First-principles data

Fr$_2$MnBr$_6$ (Fm$\bar{3}$m) was studied in r²SCAN+U+rVV10, where its average Bader volume per Fr atom equals 39.6 Å³, its average Bader volume per Mn atom equals 9.8 Å³ and its average Bader volume per Br atom equals 36.0 Å³.